Simulation summary

Zn(OH)2·H2O in P31c by r²SCAN -> shear modulus μ 9 GPa, E 25 GPa
Bi2FeAlO6 in P21 by r²SCAN -> net spin moment 0.00 μ_B/atom
PdCl2 in Pnnm by HSE06 -> calculated minimum direct energy gap 2.71 eV
MgIn2SnO6 in R3, temperature: 300, bands: hse06, carriers: electrons, doping: 19 by AMSET (r2SCAN's bands fitted to HSE06's, with spin-orbit coupling) -> AMSET-calculated electron mobility μe at 300 K 270 cm² V⁻¹ s⁻¹, electron mobility μe at 300 K along the second-highest-mobility axis (AMSET) 274 cm² V⁻¹ s⁻¹, polar optical phonon (POP) fraction of intrinsic electron scattering at 300 K 97 %, Fröhlich scattering rate for electrons in the pristine material at 300 K 23.8 per ps, electron drift mobility μ computed using AMSET at a carrier density of 10¹⁹ cm⁻³ and 300 K 169 cm² V⁻¹ s⁻¹, σ (AMSET, ne = 10¹⁹ cm⁻³, T = 300 K) 271 S/cm
full-Heusler Ru2TiGe, temperature: 300 by Boltzmann equation in r2SCAN+rVV10 -> r2SCAN BTE mode-averaged phonon linewidth normalized by frequency at 300 K 0.27 %, fraction of the phonon thermal conductivity carried by interband tunneling at 300 K (r2SCAN BTE) 0.47 %
CaMn3O4 in Pm-3m by r2SCAN+U -> ρ 4.80 g/cm^3, energy above the lowest-energy combination of other phases 33 meV per atom
K15NaNi8O16 in P4/mmm by r2SCAN+U -> compression modulus 34 GPa
FeSc(BO3)2 in R-3 by r2SCAN+U -> ρ 3.81 g/cm^3, energy above the lowest-energy combination of other phases 6 meV per atom
beta-InSe in P63/mmc by r2SCAN+rVV10 -> shear modulus μ 15 GPa, E 38 GPa
Lu7BiMo4O24 in C2 by r2SCAN+U -> V/N 12.4 Å3/atom
SrPbNdCoTi2O9 in P3c1 by r2SCAN+rVV10 -> compression modulus 201 GPa
Ac2O3 in P-3m1 by r²SCAN -> compression modulus 108 GPa
YGeO2(AsO4) in P21/m, (201) surface by r²SCAN (remark: perhaps lowered by a distortion) -> E_surf 0.81 J/m²
V2H in P42/mnm by r²SCAN -> ρ 5.93 g/cm^3, energy above the lowest-energy combination of other phases 66 meV per atom, cohesive energy per atom 4.02 eV atom⁻¹, DOS at the Fermi level 0.63 per eV per atom
Be3As2 in P-1, temperature: 300 by Boltzmann equation in the hybrid HSE06 -> average lattice thermal conductivity at 300 K from the Boltzmann transport equation (HSE06) 7.25 W/(m K), lattice thermal conductivity along the least conductive direction at 300 K (BTE, HSE06) 5.17 W/(m K), κL,max/κL,min at 300 K (HSE06, BTE) 2.04, mean phonon Γ/ω (HSE06, 300 K) 1.9 %, relative coherence contribution to the lattice thermal conductivity at 300 K (HSE06) 8.00 %
Lu2W3O12 in Ia-3d by r2SCANh -> V/N 18.4 Å3/atom